Computed values

At the HSE06 on r2SCAN+rVV10 geometries level, scandium-doped HfO2 in the polar Pca2_1 phase, Sc on 6.25% of cation sites with compensating V_O on 1.56% of O sites (in-plane lattice fixed to the polar phase's (111) plane at 0% biaxial strain, most stable orientation of this phase, one Hf30Sc2O63 special quasirandom structure) (remark: not checked against measurements) shows an energy relative to the polar orthorhombic Pca2_1 film of -0.4 meV per formula unit. According to DFT-r2SCAN, Ba-doped, O-deficient tetragonal Hf0.5Zr0.5O2 (P42/nmc) with Ba on 6.25% of cation sites and compensating vacancies on 3.12% of O sites (in-plane lattice fixed to the polar phase's (111) plane at 0% biaxial strain, most stable orientation of this phase, one Hf15Zr15Ba2O62 special quasirandom structure) (remark: the same calculation in r2SCAN+rVV10 missed its lab check; the tetragonal cell is distorted, and is tetragonal only on average) has an energy relative to the polar orthorhombic Pca2_1 film of 3.3 meV per formula unit. According to r2SCAN+rVV10, Mg-doped, O-deficient tetragonal Hf0.5Zr0.5O2 (P42/nmc) with Mg on 6.25% of cation sites and compensating vacancies on 3.12% of O sites (in-plane lattice fixed to the polar phase's (001) plane at 0% biaxial strain, most stable orientation of this phase, one Hf15Zr15Mg2O62 special quasirandom structure) (remark: this method missed its lab check) has an energy relative to the polar orthorhombic Pca2_1 film of 9.1 meV per formula unit. According to HSE06 on r2SCAN+rVV10 geometries, HfO2 (polar orthorhombic, No. 29) doped with Al and Ta on 6.25% and 6.25% of the cation sites respectively (in-plane lattice fixed to the polar phase's (001) plane at -2% biaxial strain, most stable orientation of this phase, one Hf28Al2Ta2O64 special quasirandom structure) (remark: not checked against measurements) has an energy relative to the polar orthorhombic Pca2_1 film of -26.3 meV per formula unit. At the r2SCAN+rVV10 level, barium-doped Hf0.5Zr0.5O2 in the polar Pca2_1 phase, Ba on 3.12% of cation sites with compensating V_O on 1.56% of O sites (in-plane lattice fixed to the polar phase's (111) plane at 0% biaxial strain, most stable orientation of this phase, one Zr16Hf15BaO63 special quasirandom structure) (remark: not checked against measurements) shows an energy relative to the polar orthorhombic Pca2_1 film of 0.0 meV per formula unit. At the DFT (LDA) level, La-doped, O-deficient tetragonal HfO2 (P42/nmc) with La on 6.25% of cation sites and compensating vacancies on 1.56% of O sites (in-plane lattice fixed to the polar phase's (111) plane at +3% biaxial strain, most stable orientation of this phase, one Hf30La2O63 special quasirandom structure) (remark: the same calculation in r2SCAN+rVV10 missed its lab check; the tetragonal cell is distorted, and is tetragonal only on average) shows an energy relative to the polar orthorhombic Pca2_1 film of -7.8 meV per formula unit. According to DFT-PBEsol, Pca2₁ HfO2 with 6.25% Ti on the cation sites (in-plane lattice fixed to the polar phase's (001) plane at 0% biaxial strain, most stable orientation of this phase, one Hf30Ti2O64 special quasirandom structure) (remark: not checked against measurements) has an energy relative to the polar orthorhombic Pca2_1 film of 0.0 meV per formula unit. At the DFT-r2SCAN level, the antipolar Pbca phase of HfO2 with Y substituted on 6.25% of the cation sites and 1.56% of the O sites vacant for charge compensation (in-plane lattice fixed to the polar phase's (001) plane at -2% biaxial strain, most stable orientation of this phase, one Hf30Y2O63 special quasirandom structure) (remark: not checked against measurements) shows an energy relative to the polar orthorhombic Pca2_1 film of -38.6 meV per formula unit. According to HSE06 on r2SCAN+rVV10 geometries, Hf0.5Zr0.5O2 + 6.25 at.% Sn (cation basis), orthorhombic Pbca, antipolar (in-plane lattice fixed to the polar phase's (111) plane at +2% biaxial strain, most stable orientation of this phase, one Hf15Zr15Sn2O64 special quasirandom structure) (remark: not checked against measurements) has an energy relative to the polar orthorhombic Pca2_1 film of 13.2 meV per formula unit. At the DFT (LDA) level, Zn-doped, O-deficient tetragonal Hf0.5Zr0.5O2 (P42/nmc) with Zn on 3.12% of cation sites and compensating vacancies on 1.56% of O sites (in-plane lattice fixed to the polar phase's (111) plane at +2% biaxial strain, most stable orientation of this phase, one Zr16Hf15ZnO63 special quasirandom structure) (remark: the same calculation in r2SCAN+rVV10 missed its lab check; the tetragonal cell is distorted, and is tetragonal only on average) shows an energy relative to the polar orthorhombic Pca2_1 film of 1.8 meV per formula unit. According to DFT-r2SCAN, tetragonal (P42/nmc) ZrO2 with Al on 12.5% of the cation sites and compensating vacancies on 3.12% of the O sites (clamped to the polar phase's (001) plane at -2% biaxial strain, in its own lowest orientation, one quasi-random Zr28Al4O62 cell) (remark: the same calculation in r2SCAN+rVV10 missed its lab check; the polar phase is strongly distorted; the tetragonal cell is distorted, and is tetragonal only on average) has an energy relative to the polar orthorhombic Pca2_1 film of -25.6 meV per formula unit. At the r2SCAN+rVV10 level, monoclinic (P21/c) ZrO2 with Ce on 6.25% of the cation sites (clamped to the polar phase's (001) plane at +2% biaxial strain, in its own lowest orientation, one quasi-random Zr30Ce2O64 cell) (remark: not checked against measurements) shows an energy relative to the polar orthorhombic Pca2_1 film of -51.5 meV per formula unit. At the DFT-PBEsol level, P42/nmc tetragonal ZrO2 containing 6.25% lanthanum and 6.25% tantalum on the metal sites (in-plane lattice fixed to the polar phase's (001) plane at +2% biaxial strain, most stable orientation of this phase, one Zr28La2Ta2O64 special quasirandom structure) (remark: the same calculation in r2SCAN+rVV10 missed its lab check; the tetragonal cell is distorted, and is tetragonal only on average) shows an energy relative to the polar orthorhombic Pca2_1 film of 6.9 meV per formula unit. At the DFT-PBEsol level, indium-doped ZrO2 in the polar Pca2_1 phase, In on 6.25% of cation sites with compensating V_O on 1.56% of O sites (in-plane lattice fixed to the polar phase's (001) plane at -2% biaxial strain, most stable orientation of this phase, one Zr30In2O63 special quasirandom structure) (remark: not checked against measurements) shows an energy relative to the polar orthorhombic Pca2_1 film of -23.4 meV per formula unit. At the HSE06 on r2SCAN+rVV10 geometries level, beryllium-doped HfO2 in the polar Pca2_1 phase, Be on 3.12% of cation sites with compensating V_O on 1.56% of O sites (in-plane lattice fixed to the polar phase's (111) plane at +2% biaxial strain, most stable orientation of this phase, one Hf31BeO63 special quasirandom structure) (remark: not checked against measurements) shows an energy relative to the polar orthorhombic Pca2_1 film of 0.0 meV per formula unit. At the r2SCAN+rVV10 level, orthorhombic antipolar ZrO2 (space group No. 61, Pbca) containing uncompensated oxygen vacancies on 1.56% of the O sublattice (coherent with the polar phase's (111) plane at 0% biaxial strain, in its own energetically preferred orientation, Zr32O63 simulation cell) (remark: not checked against measurements) shows an energy relative to the polar orthorhombic Pca2_1 film of -14.5 meV per formula unit. At the r2SCAN+rVV10 level, tetragonal (P42/nmc) HfO2 with Sn on 6.25% of the cation sites (clamped to the polar phase's (111) plane at -2% biaxial strain, in its own lowest orientation, one quasi-random Hf30Sn2O64 cell) (remark: this method missed its lab check; the tetragonal cell is distorted, and is tetragonal only on average) shows an energy relative to the polar orthorhombic Pca2_1 film of 33.3 meV per formula unit. According to HSE06 on r2SCAN+rVV10 geometries, tetragonal (P42/nmc) HfO2 with Er on 6.25% of the cation sites and compensating vacancies on 1.56% of the O sites (clamped to the polar phase's (111) plane at +2% biaxial strain, in its own lowest orientation, one quasi-random Hf30Er2O63 cell) (remark: the same calculation in r2SCAN+rVV10 missed its lab check; the tetragonal cell is distorted, and is tetragonal only on average) has an energy relative to the polar orthorhombic Pca2_1 film of 16.0 meV per formula unit. At the DFT (LDA) level, titanium-doped Hf0.5Zr0.5O2, monoclinic P21/c polymorph, 12.5% cation-site doping (in-plane lattice fixed to the polar phase's (111) plane at -2% biaxial strain, most stable orientation of this phase, one Hf14Zr14Ti4O64 special quasirandom structure) (remark: not checked against measurements; the monoclinic phase is strongly distorted) shows an energy relative to the polar orthorhombic Pca2_1 film of 7.0 meV per formula unit. According to DFT-r2SCAN, orthorhombic antipolar Hf0.5Zr0.5O2 (space group No. 61, Pbca) containing uncompensated oxygen vacancies on 1.56% of the O sublattice (in-plane lattice fixed to the polar phase's (001) plane at 0% biaxial strain, most stable orientation of this phase, one Hf16Zr16O63 special quasirandom structure) (remark: not checked against measurements) has an energy relative to the polar orthorhombic Pca2_1 film of -13.9 meV per formula unit. At the HSE06 on r2SCAN+rVV10 geometries level, monoclinic (P21/c) ZrO2 with uncompensated vacancies on 3.12% of the O sites (clamped to the polar phase's (111) plane at 0% biaxial strain, in its own lowest orientation, Zr32O62 cell) (remark: not checked against measurements; the monoclinic phase is strongly distorted) shows an energy relative to the polar orthorhombic Pca2_1 film of 23.5 meV per formula unit. According to HSE06 on r2SCAN+rVV10 geometries, antipolar orthorhombic (Pbca) HfO2 with N on 3.12% of the anion sites and compensating vacancies on 1.56% of the O sites (clamped to the polar phase's (001) plane at 0% biaxial strain, in its own lowest orientation, Hf32O61N2 cell) (remark: not checked against measurements) has an energy relative to the polar orthorhombic Pca2_1 film of -11.5 meV per formula unit. According to DFT-r2SCAN, tetragonal Hf0.5Zr0.5O2 in P42/nmc with non-compensating O vacancies at 3.12% of the O sites (in-plane lattice fixed to the polar phase's (001) plane at -2% biaxial strain, most stable orientation of this phase, one Hf16Zr16O62 special quasirandom structure) (remark: the same calculation in r2SCAN+rVV10 missed its lab check) has an energy relative to the polar orthorhombic Pca2_1 film of 35.7 meV per formula unit. According to DFT (LDA), polar orthorhombic (Pca21) HfO2 with Sr on 6.25% of the cation sites and compensating vacancies on 3.12% of the O sites (clamped to the polar phase's (001) plane at +2% biaxial strain, in its own lowest orientation, one quasi-random Hf30Sr2O62 cell) (remark: not checked against measurements) has an energy relative to the polar orthorhombic Pca2_1 film of -18.6 meV per formula unit. According to DFT-PBEsol, the antipolar Pbca phase of ZrO2 with Ba substituted on 6.25% of the cation sites and 3.12% of the O sites vacant for charge compensation (in-plane lattice fixed to the polar phase's (111) plane at 0% biaxial strain, most stable orientation of this phase, one Zr30Ba2O62 special quasirandom structure) (remark: not checked against measurements) has an energy relative to the polar orthorhombic Pca2_1 film of -18.6 meV per formula unit. According to DFT (LDA), the antipolar Pbca phase of HfO2 with Ba substituted on 6.25% of the cation sites and 3.12% of the O sites vacant for charge compensation (in-plane lattice fixed to the polar phase's (111) plane at -2% biaxial strain, most stable orientation of this phase, one Hf30Ba2O62 special quasirandom structure) (remark: not checked against measurements) has an energy relative to the polar orthorhombic Pca2_1 film of -37.8 meV per formula unit. At the HSE06 on r2SCAN+rVV10 geometries level, the antipolar Pbca phase of HfO2 with Nd substituted on 6.25% of the cation sites and 1.56% of the O sites vacant for charge compensation (in-plane lattice fixed to the polar phase's (001) plane at 0% biaxial strain, most stable orientation of this phase, one Hf30Nd2O63 special quasirandom structure) (remark: not checked against measurements) shows an energy relative to the polar orthorhombic Pca2_1 film of -11.1 meV per formula unit. At the r2SCAN+rVV10 level, vacancy-compensated Mg-doped HfO2 (monoclinic, P21/c) with 6.25% Mg on cation sites and 3.12% vacancies on O sites (in-plane lattice fixed to the polar phase's (111) plane at +2% biaxial strain, most stable orientation of this phase, one Hf30Mg2O62 special quasirandom structure) (remark: not checked against measurements) shows an energy relative to the polar orthorhombic Pca2_1 film of 0.7 meV per formula unit. At the DFT (LDA) level, vacancy-compensated Lu-doped HfO2 (monoclinic, P21/c) with 6.25% Lu on cation sites and 1.56% vacancies on O sites (in-plane lattice fixed to the polar phase's (001) plane at 0% biaxial strain, most stable orientation of this phase, one Hf30Lu2O63 special quasirandom structure) (remark: not checked against measurements) shows an energy relative to the polar orthorhombic Pca2_1 film of -37.7 meV per formula unit. At the DFT-PBEsol level, polar orthorhombic Hf0.5Zr0.5O2 (space group Pca2₁) (in-plane lattice fixed to the polar phase's (101) plane at +1% biaxial strain, most stable orientation of this phase, one Hf16Zr16O64 special quasirandom structure) (remark: not checked against measurements) shows an energy relative to the polar orthorhombic Pca2_1 film of 0.1 meV per formula unit. According to r2SCAN+rVV10, strontium-doped Hf0.5Zr0.5O2 in the polar Pca2_1 phase, Sr on 6.25% of cation sites with compensating V_O on 3.12% of O sites (in-plane lattice fixed to the polar phase's (001) plane at 0% biaxial strain, most stable orientation of this phase, one Hf15Zr15Sr2O62 special quasirandom structure) (remark: not checked against measurements) has an energy relative to the polar orthorhombic Pca2_1 film of 0.0 meV per formula unit. At the DFT-r2SCAN level, Hf0.5Zr0.5O2 + 12.5 at.% Ce (cation basis), orthorhombic Pbca, antipolar (in-plane lattice fixed to the polar phase's (001) plane at -2% biaxial strain, most stable orientation of this phase, one Hf14Zr14Ce4O64 special quasirandom structure) (remark: not checked against measurements) shows an energy relative to the polar orthorhombic Pca2_1 film of -30.8 meV per formula unit.